Calculated properties

- Co1 Pt6 V1 [#123]: r²SCAN zz component of the V electric-field-gradient tensor in its principal axis system 1.73 ×10²¹ V/m², V quadrupolar asymmetry parameter ηQ 0.95, unsigned quadrupole coupling constant (QCC) of V 2.17 MHz, highest zero-field quadrupole resonance frequency of the V nuclei 0.421 MHz, zz component of the Co electric-field-gradient tensor in its principal axis system 4.55 ×10²¹ V/m², Co quadrupolar asymmetry parameter ηQ 0.00
- Ni1 Sb3 [#204]: r²SCAN shear modulus μ 38.6 GPa, Young's modulus E 99.7 GPa, Poisson's ratio ν 0.29, crystal density 7.26 g/cm3, K 79.6 GPa, universal elastic anisotropy (AU) 0.35
- PtCu5Zn6 [Immm]: r²SCAN plasma energy ħω_p 7.12 eV, Fermi-surface rms average of vF 9.98 ×10⁵ m/s, resistivity–mean free path product (ρλ) 10.1 ×10⁻¹⁶ Ω m², smallest principal plasma frequency 6.53 eV, maximum plasma energy ħω_p 7.67 eV, resistivity–mean free path product along the best axis 8.98 ×10⁻¹⁶ Ω m²
- Ga1 Ti2 [#194]: r²SCAN D(EF) 0.70 per eV per atom
- S1 Te1 Y2 [#160]: r²SCAN+rVV10 shortest Y–S bond length 2.71 Å, shortest Y–Te bond length 3.10 Å
- Br3 In1 Tl1 [#14]: r²SCAN+rVV10 electron occupation of the 4p subshell per bromine atom 5.3, mean energy of the filled bromine 4p states measured from the valence band edge -1.88 eV
- Ag1 Ba1 In1 Pd1 [#160]: r²SCAN unsigned quadrupole coupling constant (QCC) of Pd 151 MHz, highest zero-field quadrupole resonance frequency of the Pd nuclei 45.3 MHz, zz component of the Ag electric-field-gradient tensor in its principal axis system 13.3 ×10²¹ V/m², Ag quadrupolar asymmetry parameter ηQ 0.00, zz component of the In electric-field-gradient tensor in its principal axis system 18.7 ×10²¹ V/m², In quadrupolar asymmetry parameter ηQ 0.00
- Hf4 N1 O1 [#109]: r²SCAN ⟨q_Bader⟩(Hf) 0.88 e, ⟨q_Bader⟩(O) -1.52 e, ⟨q_Bader⟩(N) -2.00 e
- TmH2 [Fm-3m]: r²SCAN average Bader volume of Tm 15.4 Å3, average Bader volume of H 8.5 Å3
- Mn3W(PO4)6 [R3]: r²SCAN+U distance to the convex hull 10 meV per atom, crystal density 3.66 g/cm3
- CaGa2As2 [P2/m]: r²SCAN me* (DOS) 0.26 mₑ, conduction band effective density of states Nc at 300 K 3.4e+18 cm⁻³, gap to the next-higher conduction band 0.11 eV, mh* 0.52 mₑ, mh* (DOS) 1.1 mₑ, effective valence band density of states (300 K) 2.9e+19 cm⁻³
- CoFe(PO4)F [Cc]: r²SCAN+U ⟨q_Bader⟩(Co) 1.51 e, ⟨q_Bader⟩(Fe) 1.55 e, ⟨q_Bader⟩(P) 3.89 e, ⟨q_Bader⟩(O) -1.53 e, ⟨q_Bader⟩(F) -0.80 e
- Au1 Ge1 Y2 [#38]: r²SCAN CIELAB lightness 75, CIE a* 4, CIELAB b* (+ yellow, − blue) 1, C* value in CIELAB color space 4
- Ca1 Hf1 O3 [#99]: r²SCAN ⟨q_Bader⟩(Ca) 1.63 e, ⟨q_Bader⟩(Hf) 2.67 e, ⟨q_Bader⟩(O) -1.43 e
- Ba6 Cd2 In1 [#69]: r²SCAN electron occupation of the 5p subshell per indium atom 3.4, occupied In 5p band center relative to the Fermi level -0.90 eV
- Ca1 Sr3 [#12]: r²SCAN plasma energy ħω_p 2.19 eV, Fermi-surface rms average of vF 2.90 ×10⁵ m/s, resistivity–mean free path product (ρλ) 32.7 ×10⁻¹⁶ Ω m², smallest principal plasma frequency 1.67 eV, maximum plasma energy ħω_p 2.87 eV, resistivity–mean free path product along the best axis 21.5 ×10⁻¹⁶ Ω m²
- SrLaCrO4 [I4mm]: r²SCAN+SOC orbital magnetic moment of chromium with spins along c -0.022 Bohr magnetons, Cr orbital magnetic moment (spin quantization axis along [1 −1 0]) -0.024 Bohr magnetons
- Ag1 F6 Fr2 K1 [#225]: r²SCAN size of the spin moment per silver atom with spin-orbit interaction included 0.95 Bohr magnetons, size of the spin moment per fluorine atom with spin-orbit interaction included 0.17 Bohr magnetons
- As3 Ca7 N2 [#65]: r²SCAN+rVV10 400–700 nm absorption cross section per volume of a sphere in water in the small-particle limit 3.9 μm²/μm³, 700–1350 nm absorption cross section per volume of a sphere in water in the small-particle limit 9.0 μm²/μm³
- La4Ni2Ag5 [P2/m]: r²SCAN average Bader volume of La 23.2 Å3, average Bader volume of Ni 18.6 Å3, average Bader volume of Ag 26.5 Å3
- C14H18Cl2N2PdS2 [#14]: r²SCAN+rVV10 effective mass of holes along c* 4.2 mₑ, hole effective mass along b 7.4 mₑ, hole effective mass along [100] 10 mₑ
- Ag1 Cu3 [#12]: r²SCAN reflectance at 450 nm 57 %, reflectance at 550 nm 67 %, reflectance at 633 nm 76 %, reflectance at 650 nm 78 %
- Cu1 Sc1 Zr1 [#107]: r²SCAN D(EF) 1.05 per eV per atom
- Al2 B28 In1 [#1]: r²SCAN electron occupation of the 5s subshell per indium atom 1.0, occupied In 5s band center relative to the Fermi level -4.15 eV, electron occupation of the 5p subshell per indium atom 1.0, occupied In 5p band center relative to the Fermi level -7.40 eV, electron occupation of the 3p subshell per aluminum atom 1.3, occupied Al 3p band center relative to the Fermi level -8.39 eV